Computed values

SiH2CH3 adsorbed on Si-terminated IrSi(011) (axes b < a < c)
functional: rev-vdW-DF2
net Bader charge of the adsorbate: 0.55 e
change in work function due to adsorption of one adsorbate per 1.57 nm²: -0.27 eV
wavenumber of the stiffest harmonic adsorbate mode: 3014 cm-1